Calculated properties

[BEEF-vdW] trigonal Ga6 N1 Zr10 (P3̄1m): computed band gap = 0.00 eV
[optB88-vdW] hexagonal Ir3 Ru1 (P6₃/mmc), (101̄1) slab, t_film = 9.6 Å: computed band gap = 0.00 eV
[hybrid DFT (HSE06)] Ca2 Ga6 Y1, (101̄0) surface slab, film thickness ca. 13 Å, Miller–Bravais indices {11-20} in the hexagonal parent, Sr substitution at the outermost Ca positions: computed band gap = 0.00 eV
[r²SCANh] trigonal Ba1 Bi2 Sr2 (P3̄m1): computed band gap = 1.09 eV
[DFT (r2SCAN)] tetragonal Fe1 Hf3 Mn2 (P4/mmm), (101) slab, t_film = 11.8 Å: computed band gap = 0.00 eV
[hybrid DFT (HSE06)] rhombohedral O7 P1 V3 (R3m), (112̄0) slab, t_film = 8.0 Å: computed band gap = 2.44 eV
[rev-vdW-DF2] B3N2P (I-4m2), (100) surface, 6.9 Å film (remark: doubtful: the gap is so narrow that the bands may be crossed or inverted): computed band gap = 0.06 eV
[DFT (r2SCAN)] cubic As1 Mn1 Mo1 (F4̄3m), (110) slab, t_film = 5.9 Å (remark: doubtful): computed band gap = 0.00 eV
[DFT (PBEsol)] orthorhombic Ga2 La1 Zn5 (Immm), (100) slab, t_film = 10.1 Å: computed band gap = 0.00 eV
[r²SCAN+SOC] orthorhombic Hf1 Sc5 Zn6 (Cmmm): computed band gap = 0.00 eV
[hybrid DFT (HSE06)] orthorhombic Ga1 In4 Se1 Te4 (Imm2), (100) slab, t_film = 8.5 Å: computed band gap = 0.00 eV
[DFT (LDA)] In1 Pd2 Zr1, (110) surface slab, t ≈ 7 Å, outermost In atoms replaced with Pb: computed band gap = 0.00 eV